Simulation summary

## monoclinic barium rhodium iodide (Ba4RhI4) [C2/m]
r2SCAN+rVV10 results
imaginary dielectric function ε2 (interband only) at 3 eV: 3.9
imaginary dielectric function ε2 (interband only) at 5 eV: 3.0

## tetragonal Ag-In-Sn compound Ag2InSn [P4/mmm]
r2SCAN results
imaginary dielectric function ε2 (interband only) at 0.5 eV: 57
imaginary dielectric function ε2 (interband only) at 0.75 eV: 28
imaginary dielectric function ε2 (interband only) at 1 eV: 25
imaginary dielectric function ε2 (interband only) at 1.25 eV: 23
imaginary dielectric function ε2 (interband only) at 1.5 eV: 21
imaginary dielectric function ε2 (interband only) at 2 eV: 13